Simulation summary

CH3C(O)O* + O* → CH2C(O)O* + OH* step on the (100) surface of Ir; rev-vdW-DF2 (remark: the barrier may be too low, as DFT didn't follow the whole path); C-H distance in the transition state (breaking bond) 1.57 Å; H-O distance in the transition state (forming bond) 1.11 Å; magnitude of the transition state's imaginary frequency (rigid slab) 451 cm-1; net Bader charge on the adsorbate in the transition state -1.21 e; zero-point correction to the forward barrier -0.14 eV
reaction Ni(CH2CHCH2)(Cp)* → Ni(CH2CCH2)(Cp)* + H* on Si-terminated NiSi2(111) precovered with 5.2 H per nm², surface cell area 1.15 nm²; rev-vdW-DF2 (remark: the saddle is mainly another motion than the bond's breaking); C-H distance in the transition state (breaking bond) 2.08 Å; magnitude of the transition state's imaginary frequency (rigid slab) 81 cm-1; net Bader charge on the adsorbate in the transition state -1.06 e; zero-point correction to the forward barrier -0.15 eV
surface decomposition of CH2CCH* to CH2CC* + H* on the Al termination of Ni2Al3(10-11); rev-vdW-DF2; C-H distance in the transition state (breaking bond) 1.98 Å; magnitude of the transition state's imaginary frequency (rigid slab) 586 cm-1; net Bader charge on the adsorbate in the transition state -2.64 e; zero-point correction to the forward barrier -0.16 eV
reaction Cu(iPr-amd)* → Cu(CH3CH(CH3)NC(CH3)NC(CH3)CH3)* + H* on Al/Cu-terminated θ-CuAl2(101), iPr-amd: N,N'-diisopropylacetamidinate; rev-vdW-DF2; C-H distance in the transition state (breaking bond) 1.96 Å; magnitude of the transition state's imaginary frequency (rigid slab) 601 cm-1; net Bader charge on the adsorbate in the transition state -1.75 e; zero-point correction to the forward barrier -0.26 eV
step in which adsorbed cyclo[CH2CH2CH2CHCH] gives up H to the Al-terminated ZrAl3(110) surface of the D0_23 phase, leaving cyclo[CH2CH2CHCHCH]*; rev-vdW-DF2; C-H distance in the transition state (breaking bond) 1.52 Å; magnitude of the transition state's imaginary frequency (rigid slab) 1056 cm-1; net Bader charge on the adsorbate in the transition state -1.40 e; zero-point correction to the forward barrier -0.18 eV
elementary step CH3CH2CH2CH* + * → CH3CH2CH2C* + H* on Pt(111); rev-vdW-DF2; C-H distance in the transition state (breaking bond) 1.33 Å; magnitude of the transition state's imaginary frequency (rigid slab) 71 cm-1; net Bader charge on the adsorbate in the transition state 0.00 e; zero-point correction to the forward barrier -0.08 eV
elementary reaction cyclo[CH2CH2CH2CH2CH2]_ads → cyclo[CH2CH2CH2CH2CH]_ads + H_ads over Si/Ti-terminated C54-type TiSi2(131) (axis setting a < b < c); rev-vdW-DF2; C-H distance in the transition state (breaking bond) 1.82 Å; magnitude of the transition state's imaginary frequency (rigid slab) 153 cm-1; net Bader charge on the adsorbate in the transition state -0.71 e; zero-point correction to the forward barrier -0.18 eV
the reaction Rh(acac)(cod)* → Rh(cyclo[CH2CH2CHCHCH2CHCHCH])(acac)* + H* on Rh(211) precovered with 7.3 CO per nm², 1.78 nm² cell, acac: acetylacetonate, cod: 1,5-cyclooctadiene; rev-vdW-DF2; C-H distance in the transition state (breaking bond) 1.61 Å; magnitude of the transition state's imaginary frequency (rigid slab) 873 cm-1; net Bader charge on the adsorbate in the transition state 0.24 e; zero-point correction to the forward barrier -0.24 eV
the reaction Ni(CH2CHCH2)2* → Ni(CH2CHCH2)(CH2CHCH)* + H* on Al/Ni-terminated NiAl(110) precovered with 22.4 Ni per nm², 0.94 nm² cell; rev-vdW-DF2 (remark: the surface itself rearranges); C-H distance in the transition state (breaking bond) 1.78 Å; magnitude of the transition state's imaginary frequency (rigid slab) 595 cm-1; net Bader charge on the adsorbate in the transition state -0.35 e; zero-point correction to the forward barrier -0.10 eV
the reaction Me-amd* + O* → CH3NC(CH3)NCH2* + OH* on Co(0001), Me-amd: N,N'-dimethylacetamidinate; rev-vdW-DF2; C-H distance in the transition state (breaking bond) 1.45 Å; H-O distance in the transition state (forming bond) 1.20 Å; magnitude of the transition state's imaginary frequency (rigid slab) 1283 cm-1; net Bader charge on the adsorbate in the transition state -1.34 e; zero-point correction to the forward barrier -0.16 eV